1. monoclinic zirconia, substitutional Ge on the Zr site next to substitutional Ta on the Zr site, charge state -1: r²SCAN (remark: such values missed their lab check, which had only other elements) initial-state Zr 3d core-level shift ΔEB with respect to the perfect crystal for the atom at 4.1 Å from the defect centre -0.28 eV, Zr 3d ΔBE (initial state, defective minus perfect crystal, 2-atom average at 4.6 Å from the defect center) -0.16 eV, Zr 3d ΔBE (initial state, defective minus perfect crystal, 2-atom average at 5.2 Å from the defect center) -0.28 eV